DFT results

ZnMgO$_{2}$ (Pmc2$_{1}$, No. 26), Si-on-O substitution, an ordered alloy, on the 2a site with 2 Mg + 2 Zn neighbours at a mean 1.98 Å by r2SCAN meta-GGA → closest silicon–oxygen distance, charge state +2 1.69 angstrom, Si displacement from the ideal lattice site, charge state +2 2.17 angstrom
ordered inverse spinel dizinc stannate (P4$_{1}$22, No. 91), Si at an interstitial site by HSE06 hybrid DFT (remark: the guest may have taken a host atom's site; this charge state isn't settled) → closest silicon–oxygen distance, charge state +4 1.78 angstrom